Calculated properties

According to r2SCAN, a neutral copper vacancy defect in KCu4AsS4 (No. 4) (Cu-rich) has a formation energy of 0.34 eV. At the r²SCAN+U level, a neutral tungsten vacancy defect in ZrWO4 (No. 141) (W-rich) shows a formation energy of 4.83 eV. According to r²SCAN+rVV10, a neutral selenium vacancy defect in TlPt2Se3 (No. 164) (Se-rich) has a formation energy of 2.83 eV. At the r2SCAN level, a neutral nitrogen vacancy defect in Ti3AgN (No. 63) (N-rich) shows a formation energy of 4.95 eV.